Calculated properties

Mg3FeO4 (space group C2/m, No. 12) by r2SCAN+U → magnetic moment 0.00 μB/atom
BaPdS2 (space group Cmcm, No. 63) by r2SCAN+U → magnetic moment 0.00 μB/atom
HfReSi (space group P-62m, No. 189) by DFT-r2SCAN → magnetic moment 0.00 μB/atom
ZrSnO4 (space group Cmmm) by r2SCAN+rVV10 → magnetic moment 0.00 μB/atom
Ta8CN7 (space group Fm-3m, No. 225) by DFT-r2SCAN → magnetic moment 0.00 μB/atom
CaCrP2O7 (space group P-1) by r2SCAN+U → magnetic moment 0.00 μB/atom
Co5Ir (space group P-62m) by DFT-r2SCAN → magnetic moment 1.63 μB/atom
tetragonal silicon disulfide (space group I-42d, No. 122) by DFT-r2SCAN → magnetic moment 0.00 μB/atom
MnFeCo2 (space group P4/mmm, No. 123) by DFT-r2SCAN → magnetic moment 2.27 μB/atom
BaCuZnF7 (space group P21/c) by r2SCAN+U → magnetic moment 0.00 μB/atom
Pd2InTe (space group P2_1/c, No. 14) by DFT-r2SCAN → magnetic moment 0.00 μB/atom
Ti3Ta (space group Imm2, No. 44) by DFT-r2SCAN (remark: the magnetic order is undecided) → magnetic moment 0.00 μB/atom
SrZrSe3 (space group Pnma) by HSE06+D3 → magnetic moment 0.00 μB/atom
LiSb4Te7 (space group P-3m1, No. 164) by r2SCAN+rVV10 → magnetic moment 0.00 μB/atom
Ba3Ta4O12 (space group Im-3m, No. 229) by DFT-PBEsol → magnetic moment 0.00 μB/atom
MgGa2SiN4 (space group I-42m) by DFT-r2SCAN → magnetic moment 0.00 μB/atom